Simulation summary

Compound & Space group & System & Theory & Remark & Result \\
\hline
Nb$_2$PtCo$_3$ & #166 & +1% axial strain in the [1$\bar{1}$00] direction & MS1 & - & computed band gap 0.00 eV \\
Mn$_3$FePt$_4$ & #10 & - & PET-OMat-S (machine-learned potential) & - & lowest zone-center optical phonon frequency (negative if imaginary) 50.05 cm^-1 \\
Sn3TiSSe7 & Cm & - & rVV10 & - & isotropic shear modulus μ (Hill approximation) 15.19 GPa; Young's modulus E in the Hill approximation 38.88 GPa; ν (Hill average) 0.280 \\
KUF$_6$ & #148 & - & SevenNet-l3i5 (machine-learned potential) & without LO-TO splitting & highest optical phonon frequency at Γ 569 cm^-1 \\
Mn$_3$FePd$_4$ & #10 & under biaxial strain of +0.5% in the (001) plane & DFT-r2SCAN & - & density of states within about 0.2 eV of the Fermi energy 0.491 states/eV per atom; spin polarisation of the electronic states near the Fermi level -52.71 %; maximum site-projected spin moment 4.065 μ_B \\
iron(II) oxide & #186 & in the CoO lattice & DFT-HSE06 & - & net spin moment 2.00 Bohr magnetons per atom \\
WAlO4 & C2/m & +2.4% biaxial strain in the (001) plane & DFT-r2SCAN & doubtful & effective mass of electrons 4.18 m₀ \\
RuCo$_2$Ni & #8 & - & PET-OMat-S (machine-learned potential) & - & enthalpy of formation 0.13 eV per atom \\
MnFe$_2$Zn$_3$ & #65 & - & DFT-PBEsol & - & atomic volume 12.2 Å³ per atom \\
TlNaCdS$_2$ & #13 & - & DFT-PBEsol & - & effective mass of electrons 0.43 m₀ \\
Pb$_7$SnS$_6$Se$_2$ & #10 & (100) biaxial strain, ε$_∥$ = +3%, ε$_⊥$ = 0 & DFT-PBEsol & doubtful: the gap is so narrow that the bands may be crossed or inverted & computed minimum direct band gap 0.081 eV \\
ordered Sr$_{0.5}$Ca$_{0.5}$ZrO$_3$ & #123 & - & DFT-PBEsol & doubtful & hole effective mass (harmonic mean over directions) 1.244 m₀ \\
Rh2Pt7 & Fmmm & on the lattice of Co2Pt7 & PET-OMat-S (machine-learned potential) & - & isotropic shear modulus μ (Hill approximation) 75.12 GPa; Young's modulus E in the Hill approximation 207.2 GPa; ν (Hill average) 0.379; longitudinal acoustic velocity (polycrystalline average) 4.431 km/s; aggregate shear-wave velocity V$_S$ 1.953 km/s; Debye temperature from elastic wave velocities 267.8 K \\
C$_4$H$_4$Cl$_2$ & #2 & under an applied pressure of 4.5 GPa & sX-LDA & - & computed band gap 2.64 eV \\
Y$_2$VCo$_2$ & #71 & - & BEEF-vdW & - & atomic volume 18.4 Å³ per atom \\
Mn$_3$Fe$_4$Co & #10 & under an applied pressure of 10 GPa & DFT-PBEsol & - & net spin moment 1.57 Bohr magnetons per atom \\
Ti$_3$Pt$_4$Bi$_4$ & #121 & (100) biaxial strain, ε$_∥$ = +2%, ε$_⊥$ = 0 & DFT-PBEsol & - & computed minimum direct band gap 0.759 eV \\
ordered In$_{0.5}$Al$_{0.5}$P$_{0.5}$As$_{0.5}$ & #156 & +3% axial strain in the [1$\bar{1}$00] direction & DFT-PBEsol & - & computed minimum direct band gap 0.649 eV \\
neptunium triiodide & #176 & - & DFT-PBEsol & not the ground state & C33 39.08 GPa; C44 26.58 GPa; ν (Hill average) 0.280; longitudinal acoustic velocity (polycrystalline average) 2.540 km/s; aggregate shear-wave velocity V$_S$ 1.405 km/s; Debye temperature from elastic wave velocities 141.5 K \\
ordered Ge$_{0.9}$Sn$_{0.1}$ & #82 & under biaxial strain of +1.6% in the (001) plane & DFT-r2SCAN & - & lattice strain perpendicular to the (001) planes -1.156 % \\
FeCo$_4$Pt & #191 & - & DFT-r2SCAN & - & unit-cell parameter a 4.047 Å; unit-cell parameter c 5.050 Å; D$_{calc}$ 11.28 g/cm³; mean nearest-neighbor separation 2.399 Å; smallest first-neighbour distance of iron 2.525 Å; d$_{max}$ from Fe to its first coordination shell 2.615 Å \\
ordered Ge$_{1.5}$Si$_{1.5}$C$_2$ & #44 & - & DFT-r2SCAN & - & density of states within about 0.2 eV of the Fermi energy 0.115 states/eV per atom \\
Cr$_7$Ge & #200 & - & DFT (LDA) & - & density of states within about 0.2 eV of the Fermi energy 0.984 states/eV per atom \\
NbAl$_3$CN$_3$ & #156 & - & OFR2 & - & density of states within about 0.2 eV of the Fermi energy 0.251 states/eV per atom \\
C$_{16}$H$_8$Se$_3$ & #19 & in the C$_{16}$H$_8$S$_3$ lattice & PBE0-1/3 & - & computed minimum direct band gap 4.653 eV \\
ordered WSe$_{1.25}$Te$_{0.75}$ & #8 & +2.4% axial strain in the [010] direction & rev-vdW-DF2 & - & hole effective mass (harmonic mean over directions) 1.014 m₀; energy difference ΔE with respect to the unstrained lattice 5.816 meV/atom; σ (uniaxial, tension positive) 3.391 GPa \\
BaSiP2O8 & C2/m & -1.6% biaxial strain in the (001) plane & MACE-MPA-0 (machine-learned potential) & - & atomic volume 12.7 Å³ per atom \\
Nb$_2$Co$_8$NiGa & #156 & - & TM & - & net spin moment 0.59 Bohr magnetons per atom \\
Mg$_2$PbZnSe$_4$ & #6 & - & DFT (LDA) & - & computed band gap 0.78 eV \\
ScNaV$_2$O$_7$ & #5 & - & DFT-PBEsol & - & effective mass of electrons 1.90 m₀ \\
Ag$_9$Li & #47 & - & optPBE-vdW & - & density of states within about 0.2 eV of the Fermi energy 0.277 states/eV per atom \\
ordered Hf$_{0.5}$Zr$_{0.25}$Ti$_{0.25}$O$_2$ & #25 & - & DFT-r2SCAN & - & effective mass of electrons 1.41 m₀ \\